Simulation summary

We ran r2SCAN+rVV10 on a shorted capacitor of polar (Pca21) Hf0.5Zr0.5O2 (001) on Ti-ended TiN(111) and under Mo(110) (8 cation planes thick, ordered alloy, rock-salt TiN and bcc Mo strained to fit the film, abrupt single-domain model, polarization counted from cubic fluorite, polarized away from the top interface, planes counted from the interface that the polarization points away from) (remark: not checked against measurements; the film became distorted at an interface) and found that its average atoms-in-molecules (AIM) charge per cation in cation layer 1 is 2.42 e, its average atoms-in-molecules (AIM) charge per cation in cation layer 2 is 2.67 e, its average atoms-in-molecules (AIM) charge per cation in cation layer 3 is 2.67 e, its average atoms-in-molecules (AIM) charge per cation in cation layer 4 is 2.67 e, its average atoms-in-molecules (AIM) charge per cation in cation layer 5 is 2.67 e and its average atoms-in-molecules (AIM) charge per cation in cation layer 6 is 2.64 e.